Calculated properties

Ti3VRh4 (space group I4/mmm) by MACE-MPA-0 (machine-learned potential) (remark: doubtful: the cell and its end members may not have kept one structure) → mixing enthalpy with respect to P4/mmm TiRh and P4/mmm VRh 25.24 meV atom⁻¹
TiV3Rh4 (space group I4/mmm) by PBEsol (remark: doubtful: the cell and its end members may not have kept one structure) → mixing enthalpy with respect to P4/mmm TiRh and P4/mmm VRh 27.03 meV atom⁻¹